DFT (PBEsol) run on MgZn3O4 [Pm], +2.25% shear strain between [001] and [100] finished: mean distance to the nearest neighbour = 1.971 Å, shortest distance from O to its first shell of neighbours = 1.960 Å, longest distance from O to its first shell of neighbours = 1.992 Å
DFT (PBEsol) run on trigonal Cs2NaF3 [P-3m1, #164] finished: density = 4.492 g/cm³, mean distance to the nearest neighbour = 2.722 Å, lattice constant a = 3.877 Å, lattice constant c = 9.818 Å, mean distance from the F site to its first shell of neighbours = 2.724 Å
PET-OMAD-S (machine-learned potential) run on alpha-magnesium metal, biaxially strained by -2.4% in the (11-20) plane, cell otherwise fixed finished: energy relative to the unstrained cell = 7.169 meV/atom, mean in-plane stress, positive in tension = -2.258 GPa
PBE+D3(BJ) run on cubic ordered CdTe0.25S0.75 [P-43m, #215], +2.4% strain along [111], no Poisson relaxation finished: electron effective mass = 0.09 m_e